Calculations on a 2-atom Mn cluster on TiN(111) capped by 1 ML F occupying the N sites of the following layer (before reaction with the surface) with r²SCAN+rVV10 (remark: this method missed its lab check; its magnetic state differs between methods; an idealized termination) yield an energy of the non-flat (heaped or upright) geometry referenced to the flat-lying geometry of 0.40 eV.
With TASK on r²SCAN geometries, we obtain for N-doped ZnTe (F-43m, 6.25% of Te sites substituted, 1.1×10²¹ cm⁻³) (ordered neutral dopants, r2SCAN+rVV10 lattice parameters of the pristine host, spin-orbit coupling neglected) (remark: not checked against measurements) an energy shift on doping of the lowest component of the split conduction band minimum of -0.659 eV, a spectral weight of the lowest level of the split conduction band edge of 71 %, an E(2nd-lowest split CBM level, doped) − E_CBM(undoped) of 1.042 eV and a CB-edge spectral weight in the 2nd-lowest split level of 24 %.
With PBEsol (partly with r²SCAN force constants) + T-matrix and Boltzmann transport, we obtain for Se on Si's site in diamond cubic Si (Fd-3m) (neutral, 1e20 defects/cm³) (remark: the same calculation in r2SCAN missed its lab check; rough, as its electronic state depends on the k-points; the force constants are rough; sensitive to a small gap between the defect's levels) a lattice thermal conductivity κ_L at 200 K of 82.6 W/m·K, a lattice thermal conductivity κ_L at 400 K of 45.8 W/m·K and a lattice thermal conductivity κ_L at 600 K of 32.5 W/m·K.
Calculations on an O atom (bonded to 1 In and 3 Zn; 3.00 Å from the defect) at an O vacancy (charge +2; the missing O was bonded to 2 In and 2 Zn; nearest metals Zn at 2.3 Å, In at 2.3 Å, In at 2.3 Å, Zn at 2.8 Å and Zn at 3.2 Å) in amorphous In-Ga-Zn oxide (In:Ga:Zn = 1:1:2) with LAK on r²SCAN geometries (remark: such values missed their lab check; a learned potential made the glass) yield a NQCC C_Q for ¹⁷O of 0.95 MHz.
Calculations on the reaction 1/2 H2(g) → H(surface) on initially unpassivated silver (111) surface with hydrogen adsorbed to an areal density of 13.9 atoms/nm² (cell area 0.86 nm²) with RPBE//r²SCAN+rVV10 (remark: r2SCAN+rVV10 missed its lab check) yield an avg. reaction energy, zero to current coverage of 0.43 eV and a mean reaction energy between 10.4 nm⁻² and this coverage of 0.70 eV.
Calculations on a defect pair of a Ca substitutional on Al and a Cl substitutional on O (Ca_Al–Cl_O) in corundum (Al₂O₃) (charge +2, spin 1, about C1 symmetry, nucleus: Cl with 3 Al at 2.14 to 2.25 Å and 1 Ca at 2.50 Å, part of the defect, 6.03 Å from the atom with the most spin) with r²SCAN on HSE06 geometries yield an eQV_zz/h for ³⁵Cl of -13.0 MHz and a N↑ − N↓ in the atom's Voronoi cell of 0.013 electrons.
With HSE06, we obtain for a defect pair of a F substitutional on O and a La substitutional on Zr (F_O–La_Zr) in zircon (ZrSiO₄) (charge +1, spin 1/2, about C1 symmetry, nucleus: O with 1 Si at 1.60 Å, 1 Zr at 2.14 Å and 1 La at 2.45 Å, 2.43 Å from the atom with the most spin) (remark: the defect's images may have set the spin's place) a ¹⁷O isotropic hyperfine coupling constant of -4.89 MHz, a uniaxial hyperfine constant b of the oxygen-17 nucleus (A∥ = a + 2b) of -14.3 MHz, a ¹⁷O quadrupole coupling constant of 3.42 MHz, a nuclear quadrupole coupling asymmetry η of 0.64, a N↑ − N↓ in the atom's Voronoi cell of 0.078 electrons and a net s-electron spin within the atom's projector augmented-wave sphere of 0.001 electrons.
Calculations on Co substituting for Pd in freestanding pentagonal-structured monolayer PdS₂ with HSE06 (remark: such values missed their lab check) yield an E(0/+) - E_VBM of -0.25 eV, a donor ionization energy (0/+) of 2.44 eV, a Fermi-level position of the +1/0 charge-state transition, with the vacuum level as zero of -6.46 eV, an acceptor ionization energy (−/0) of 2.39 eV, an E_CBM - E(−/0) of -0.21 eV and a Fermi-level position of the 0/-1 charge-state transition, with the vacuum level as zero of -3.81 eV.
Calculations on monoclinic (P21/c) ZrO2 with Ce on 12.5% of the cation sites (clamped to the polar phase's (001) plane at 0% biaxial strain, in its own lowest orientation, one quasi-random Zr28Ce4O64 cell) with HSE06 on r²SCAN+rVV10 geometries (remark: not checked against measurements) yield a highest occupied level relative to that of the polar Pca2_1 film, aligned at the anions of -0.11 eV and an E_CBM − E_CBM(polar Pca21 film), aligned at the anions of 0.09 eV.
With PBEsol ΔSCF on HSE06 geometries, we obtain for an O atom (bonded to 3 Hf at 2.02 to 2.35 Å; 1.8 Å from the defect's centre; 4.9 Å into the amorphous HfO2 from the SiO2/HfO2 interface nearest the channel's lower face) at an O vacancy (charge +2; 4.5 Å into the amorphous HfO2 from the SiO2/HfO2 interface nearest the channel's upper face) in a stack of HfO2/SiO2 on Si(001) (remark: atoms' shifts narrowly missed their lab check; one small model of the interface; includes a wider rearrangement of the stack; a final state kept from drawing electrons into an empty level; without the defect, a final state kept from drawing electrons into an empty level) an O 1s BE shift vs. the same atom without the defect of 0.07 eV, a ΔE_B^initial(O 1s) vs. the same atom without the defect of 0.02 eV and a screening part of the defect-induced O 1s core-level shift (same atom, with vs. without the defect) of 0.05 eV.
Calculations on atomic chlorine on the silicon-terminated (112) face of tetragonal WSi₂ precovered with oxygen at 14.5 atoms/nm² (A = 1.24 nm²) with rev-vdW-DF2 (remark: the surface itself rearranges; the layer rearranges into a higher form than its reference, and a lower one may exist; the layer has a lower arrangement that the search missed; may include a further rebuilding of the surface) yield a minimum bond length from adsorbed-species chlorine to surface silicon of 2.02 angstrom.
Calculations on S on As's site in cubic BAs (F-43m) (neutral, 1 unpaired electron, 1e20 defects/cm³, 300 K, relaxation-time approximation) with HSE06 (partly with r²SCAN force constants) + T-matrix and Boltzmann transport (remark: the same calculation in r2SCAN missed its lab check; leaves out scattering by the defect's spin or reorientation; from a small supercell, whose images affect the defect strongly; the force constants are rough) yield a cut-off frequency below which phonon modes account for 50% of the lattice heat conduction of 3.2 THz and a Λ_ph at 50% cumulative κ_ph of 250 nm.
Calculations on an Ag interstitial defect (Agᵢ) in CaF₂ (Fm3̄m, No. 225) (Δμ_i = 0 for all elements, relative to the elemental phases) with rev-vdW-DF2 with HSE06 band edges (remark: a lower state may be missing; not checked against measurements) yield a defect formation energy with E_F halfway between the VBM and CBM of 3.37 eV and a favoured charge state with the Fermi energy at the middle of the band gap of 1 e.
With r²SCAN+rVV10, we obtain for a free-standing La₂O₃ (011̄1) thin film of 6 cation layers (hexagonal, P-3m1) (2×1 slab supercell, top and bottom each binding 3 NH₃ per 55 Å² cell, (hkl) in the 3.9 × 3.9 × 6.1 Å setting) (remark: not checked against measurements) a surface stress f_xx (x along the 7.86 Å cell edge, tensile > 0) of 1.85 N/m, a surface stress τ transverse to the 7.86 Å unit-cell edge (τ > 0 tensile) of 0.84 N/m and an absolute shear surface stress along the 7.86 Å lattice vector of 0.12 N/m.
Calculations on (100) cleavage of ZrO₂ (P4₂/nmc, No. 137) (tetragonal structure, cleavage between layers 1.80 Å apart, with Zr and O in the outermost layer of each surface) with r2SCAN (remark: on a k-mesh that may miss the band edges) yield a computed E_g with the two halves rigidly pulled apart by 0.15 Å of 4.41 eV, a computed E_g with the two halves rigidly pulled apart by 0.3 Å of 4.19 eV, a computed E_g with the two halves rigidly pulled apart by 0.45 Å of 4.00 eV, a computed E_g with the two halves rigidly pulled apart by 0.49 Å of 3.96 eV, a computed E_g with the two halves rigidly pulled apart by 0.6 Å of 3.84 eV and a computed E_g with the two halves rigidly pulled apart by 0.8 Å of 3.68 eV.
Calculations on the gas-phase dissociation MgCp(SiH3)⁻ → Mg(SiH3) + Cp⁻ with ωB97M-V//ωB97X-D3(BJ) (remark: not checked against measurements) yield a ΔE of dissociation at 0 K of 1.98 eV.